First-principles data

| Compound | Symmetry | Method | Result |
|---|---|---|---|
| trigonal sodium thallium selenide (NaTlSe) | P3m1 | at 0 K, r²SCAN+rVV10 | largest component of the clamped Pockels tensor 12.43 pm/V; max. n³r^S 215.0 pm/V; best-direction ratio of clamped n³r to the dielectric constant along the field 18.06 pm/V |
| SbBrF2 | P21/c | at 0 K, the Pockels tensor | largest component of the clamped Pockels tensor 0.00 pm/V; best-direction ratio of clamped n³r to the dielectric constant along the field 0.00 pm/V; max. n³r^S 0.00 pm/V |
| monoclinic sodium silver tantalum oxide (NaAg$_{7}$Ta$_{8}$O$_{24}$) | Pm | at 0 K, r²SCAN | largest component of the clamped Pockels tensor 65.42 pm/V; largest clamped electro-optic figure of merit n³r/ε with ε along the field 5.85 pm/V; clamped n³r along the optimal direction 888.9 pm/V |
| rhombohedral yttrium tungsten nitride (YWN$_{3}$) | R3c | at 0 K, r²SCAN | largest component of the clamped Pockels tensor 16.73 pm/V; largest clamped electro-optic figure of merit n³r/ε with ε along the field 15.18 pm/V; clamped n³r along the optimal direction 547.2 pm/V |
| tetragonal Ti$_{4}$La$_{3}$Si$_{2}$N$_{11}$ | P4bm | at 0 K, r²SCAN | largest component of the clamped Pockels tensor 4.10 pm/V; max. n³r^S 70.3 pm/V; largest clamped electro-optic figure of merit n³r/ε with ε along the field 4.27 pm/V |
| orthorhombic titanyl nitrate | Cmc2$_{1}$ | at 0 K, r²SCAN+rVV10 | largest component of the clamped Pockels tensor 53.56 pm/V; max. n³r^S 495.9 pm/V; best-direction ratio of clamped n³r to the dielectric constant along the field 24.31 pm/V |
| rhombohedral silver niobate | R3c | at 0 K, r²SCAN | largest component of the clamped Pockels tensor 34.49 pm/V; largest clamped electro-optic figure of merit n³r/ε with ε along the field 12.53 pm/V; clamped n³r along the optimal direction 493.8 pm/V |
| monoclinic arsenic trisulfide | C2 | at 0 K, r²SCAN+rVV10 | largest component of the clamped Pockels tensor 7.66 pm/V; max. n³r^S 134.2 pm/V; best-direction ratio of clamped n³r to the dielectric constant along the field 13.74 pm/V |
| tetragonal lanthanum aluminum nitride (LaAlN$_{2}$) | I-42d | at 0 K, r²SCAN | largest component of the clamped Pockels tensor 5.34 pm/V; largest clamped electro-optic figure of merit n³r/ε with ε along the field 4.11 pm/V; clamped n³r along the optimal direction 97.7 pm/V |